First-principles data

Au3 Ga4 La2 Zn1 (P-4m2) by r2SCAN meta-GGA → atomic volume 20.5 Å³ per atom
LaAu2Zn4 (Cmmm) by r2SCAN meta-GGA → atomic volume 18.9 Å³ per atom
Ga1 Pt7 (Fm-3m) by r2SCAN meta-GGA (remark: metallic, and in good metals electrons carry most of the heat) → κe (Wiedemann–Franz, 300 K) 28 W/m-K, K/μ 4.41, speed of sound (longitudinal) 4.11 km/s, transverse elastic wave velocity vt 1.71 km/s, Debye velocity 1.94 km/s, Debye temperature 233 K, minimum lattice thermal conductivity κ_min 0.68 W/m-K
Cs1 Mn1 Sc1 Se3 (Cmcm) by r²SCAN+rVV10 → density-of-states mass of conduction electrons 3.0 m_e, electron effective density of states (Nc) at 300 K 1.3e+20 cm⁻³, energy distance to the next-lowest conduction band with the same spin orientation 0.08 eV, hole eff. mass 4.0 m_e, valence band DOS mass 7.8 m_e, valence-band effective DOS at 300 K 5.5e+20 cm⁻³